* B4Al4N5P3 (#6): RPBE electronic DOS in a window of about ±0.4 eV centered on the Fermi energy 0.138 states/eV per atom
* NiCoGeSi (#4), +3% equibiaxial strain in (010), other strain components zero: PBEsol average nearest-neighbor distance 2.349 Å, min. Si–1NN distance 2.312 Å, first-shell Si bond distance (max.) 2.939 Å
* Sn3SrTe4 (#221): SevenNet-0 (machine-learned potential) Hill shear modulus 18.83 GPa, Young's modulus (Voigt–Reuss–Hill average) 48.41 GPa, C11 93.98 GPa, C12 9.45 GPa, C44 10.19 GPa, ν_H 0.285
* K4AgAlSn2 (C2/m): PET-OMAD-S (machine-learned potential) formation energy per atom -0.15 eV per atom
* tausonite (strontium titanium oxide): B3LYP calculated E_g 3.69 eV [experimental value: band gap = 3.25 eV (cubic perovskite)]
* purple plague (gold dialuminide) (#225): PW91+SOC electronic DOS in a window of about ±0.2 eV centered on the Fermi energy 0.299 states/eV per atom, average Fermi velocity 10.19 10⁵ m/s
* Co3LiNa2O6 (#12), (001)-plane biaxial strain: +1.5%: PBE strain-induced change in total energy 2.889 meV/atom, average in-plane stress (tensile positive) 3.509 GPa
* CdSnSiGeO7 (P1), +2% biaxial strain in the (001) plane: PBE0@PBE calculated E_g (direct) 4.544 eV